formula & symmetry & method & remark & relative energy E_rel (reference: Pmmn structure) [meV per atom] \\
\hline
PtCu & Cmmm & vdW-DF3-opt1 & doubtful: it includes the strain energy of another functional's geometry & -18.01 \\
TaPt2Ni & I4/mmm & SCAN & doubtful: it includes the strain energy of another functional's geometry & 7.54 \\